Simulation summary

(11-20) Co2Ni2InSb surface (P-6m2, hexagonal), 6.4 Å thick film | r2SCAN (remark: not the ground state) | density of states within about 0.2 eV of the Fermi level 0.644 states/eV per atom | spin polarisation near the Fermi level -36.09 % | largest spin moment on one atom 2.050 μB
AlSnS2 (R-3m), (11-20) surface, 5.2 Å film | r2SCAN | density of states within about 0.2 eV of the Fermi level 0.381 states/eV per atom